First-principles data

Ta2NbAsB2 [Amm2] by HSE06 (remark: doubtful: this method may have relaxed the cell to another structure than the given one) → DOS near EF (about ±0.2 eV) 0.378 states/eV per atom
Ga4NP2Sb [P3m1], -2% uniaxial strain along [1-100] by MACE-MPA-0 (machine-learned potential) → strain energy Es 1.347 meV/atom, uniaxial tensile stress (negative in compression) -1.131 GPa
Sr2IrH5 [I4mm], +3.6% uniaxial strain along [001] by r2SCAN → calculated energy band gap 0.86 eV
Al6N5P [P31m], -2.4% biaxial strain in the (0001) plane by HSE06 → calculated Eg^dir 4.528 eV
Mg3Zn3Se4Te2 [P3m1] by PET-OMat-S (machine-learned potential) (remark: without LO-TO splitting) → highest optical phonon frequency at Γ 295 cm-1
VTe2 [P-3m1], on the lattice of SnTe2 by BEEF-vdW (remark: without LO-TO splitting) → highest optical phonon frequency at Γ 101 cm-1
BaGa2Ge2 [I4/mmm], on the lattice of BaSn2Ge2 by PBEsol → DOS near EF (about ±0.2 eV) 0.606 states/eV per atom, direction-averaged Drude plasma frequency 4.799 eV, Drude plasma frequency for light polarized in the basal plane 5.372 eV, intraband plasma energy for polarisation parallel to the c axis 3.369 eV, product of resistivity and electron mean free path, averaged over directions 14.50 10⁻¹⁶ Ω m², resistivity–mean free path product in the basal plane 12.42 10⁻¹⁶ Ω m²
ZnSnO3 [Amm2] by MACE-MPA-0 (machine-learned potential) → incompressibility 70 GPa